{"formula": "orthorhombic holmium platinum silicide HoPtSi", "sg": "Pnma", "xc": "PBEsol", "300 K nanowire resistivity for a square cross section 8 nm on a side [uOhm cm]": 33.7}
{"formula": "orthorhombic calcium palladium germanide Ca2Pd2Ge", "sg": "Fdd2", "xc": "PBEsol", "300 K nanowire resistivity for a square cross section 8 nm on a side [uOhm cm]": 63.6}